Simulation summary

Compound & System & Functional & Remark & Stable charge state q for any E_F in the a-InGaZn4O7 gap [e] \\
\hline
a regular Hf atom (as a self-trapping site) near the interface of amorphous HfO2 on amorphous InGaZn4O7 & 3.4 Å into the amorphous HfO2 from interface 2, at a site bonded to 6 O & DFT (r2SCAN) & one site in one model; shallow levels aren't counted & 0.00 \\